DFT results

Task: estimate the r2SCAN meta-GGA result for BaY2Mg2C3 [No. 2].
Answer: V/N 23.5 A^3/atom

Q: What does r2SCAN meta-GGA give for BaAgZnO3 [No. 129]?
A: The V/N is 16.9 A^3/atom.

Q: What does HSE06 hybrid DFT give for FrRb3O [No. 221]?
A: The theoretical energy band gap is 0.00 eV.

Q: What does HSE06 hybrid DFT give for Y3ScO6 [No. 6]?
A: The theoretical direct gap Eg^dir is 5.39 eV and the theoretical band gap including spin-orbit coupling is 5.38 eV.